First-principles data

Al(CH3CH(CH2)CH3)3 adsorbed on Al-terminated θ-CuAl2(001) precovered with 1.6 hfac per nm², 1.83 nm² cell, hfac: hexafluoroacetylacetonate by RPBE//rev-vdW-DF2 (remark: the same calculation in rev-vdW-DF2 missed its lab check on clean surfaces; the surface itself rearranges; it may split as it lands) → adsorbate binding energy (negative = attractive) 1.21 eV